First-principles data

OH-terminated α-cristobalite SiO2(101) with 4.9 single Si-OH groups per nm², band of the O-H stretch of weakly hydrogen-bonded OH bonded to Si (2 modes per cell) at the reacting site before the step O-HfCl3* + N2H4 → O-HfCl2(NHNH2)* + HCl (earlier: HfCl4 binds at O-H and loses Cl as HCl), 1.6 nm² cell / r2SCAN+rVV10 (remark: such values missed their lab check in r2SCAN+rVV10) / harmonic wavenumber (intensity-weighted mean): 3780 cm-1 / harmonic wavenumber with D in place of H: 2754 cm-1